{"compound": "porous carbon-doped oxide (SiCOH) with a methyl-to-silicon ratio of 2:3 (Si27C18O45H54 supercell)", "system": "reaction Si-CH3 + HCl → Si-Cl + CH4 of one molecule with one Si-CH3 bond, at one 1.84 Å Si–C linkage selected for a low-energy final state, target Si bonded to 3 O and 1 C, leaving C to 3 H and 1 Si, with Si–C–X angles of 110°, 111° and 111°", "method": "rev-vdW-DF2 on r2SCAN+rVV10 geometries", "remark": "not checked against measurements; the glass is a bond-switching model", "energy of the molecule beside the bond before it reacts (relative to the free gas and the empty glass) [eV]": -0.40}
{"compound": "polar Pca2₁ HfO2 containing Y on 6.25% of cation sites together with compensating O-site vacancies on 1.56% of O sites", "system": "(111)-oriented film at -3% biaxial strain, single Hf30Y2O63 special quasirandom structure", "method": "r2SCAN+rVV10", "effective coordination number of Y": 6.4, "mean bond length of Y [Å]": 2.231, "effective coordination number of Hf": 6.7, "mean bond length of Hf [Å]": 2.107, "effective coordination number of O": 3.4, "mean bond length of O [Å]": 2.111}
{"compound": "O at the Mo Σ3 (112) symmetric tilt GB with [1-10] tilt axis (bcc)", "system": "one segregated atom for every 0.73 nm² of boundary", "method": "RPBE", "remark": "only its sign in r2SCAN was checked against measurements", "Rice-Wang change in the work of separation per solute atom (negative if embrittling) (solute at its most stable site on either fracture surface) [eV]": -2.79}
{"compound": "(101)-oriented α-cristobalite SiO2 with 4.9 × 10¹⁴ single ≡Si-OH groups per cm²", "system": "ordered monolayer of the silanetriol C6H7F9O3Si (O-H* + R-Si(OH)3 → O-Si(OH)2R* + H2O, R = 1H,1H,2H,2H-perfluorohexyl), 1-molecule cell, 2.45 molecules/nm²", "method": "rev-vdW-DF2", "remark": "this kind of calculation missed its lab check; such changes were mostly too negative; the silanes aren't cross-linked", "change in work function on coating (the step in the vacuum level, with no band bending) [eV]": 0.72}
{"compound": "amorphous InGaZnO4 of low density (4.75 g/cm³)", "system": "In atom (bonded to 5 O; 3.33 Å from the defect) at interstitial H (charge -1; as a hydroxyl; nearest metals Zn at 2.4 Å, In at 2.5 Å, Zn at 2.5 Å, Zn at 2.9 Å and Ga at 3.1 Å)", "method": "r2SCAN", "remark": "such values missed their lab check, which had only other elements; a learned potential made the glass; metals trap two of the electrons, and in HSE06 such forms are almost never as stable as charge +1", "quadrupole coupling C_Q of ¹¹⁵In [MHz]": 216, "field-gradient asymmetry η": 0.79}
{"compound": "SiCl2(CH3)2* → SiCl2CH3* + CH3* on Ru(0001)", "method": "r2SCAN+rVV10//rev-vdW-DF2", "remark": "the same calculation in rev-vdW-DF2 missed its lab check; the path may rise further; only an estimate, as no saddle converged; further bonds break past the saddle", "activation barrier from the adsorbed reactant [eV]": 0.21, "energy of the transition state relative to the gas-phase reactant [eV]": -0.72}
{"compound": "Nb (niobium)", "space_group": "#229", "system": "carbon interstitial defect, lowest-energy site, C coordinated by 6 Nb", "method": "r2SCAN", "remark": "rough, from a coarse k-mesh", "relaxation volume [Å³]": 8.9}
{"compound": "the aqueous oxidation of the Ge-Si bond of Ge(SiH3)(OH)2-SiH3 (a cluster model of SiGe) by H2O2", "system": "no further explicit waters, etchant at 1 mol/L, one-step oxidation", "method": "DLPNO-CCSD(T)/CBS//B3LYP-D4 plus ωB97M-V/SMD solvation", "remark": "this method missed its lab check; the change with temperature is unreliable; B3LYP-D4 and ωB97M-V disagree, so the saddle may be misplaced; a lower path may exist; ωB97M-V's barriers for Ge and SiGe are far above those from measured etch rates", "log10 of the Eyring rate per bond in s⁻¹ (80 °C, 1 mol/L of etchant)": -8.3}